Compound, Symmetry, Case, Theory, Shortest Li–Li distance [angstrom]
Nb₁₀LiGa₇, P1, mid pair, r2SCAN, 3.986
Mn₄LiCo₇Si₄, Fd3̄m, distant dopant pair, r2SCAN, 4.853
LiSn7Se8, I4/mmm, far pair, r2SCAN, 5.895